According to DFT-r2SCAN, rhombohedral Zn3Al2 in R-3m has a reflectance dip wavelength of 560 nm and a reflectance at the dip of 78 %.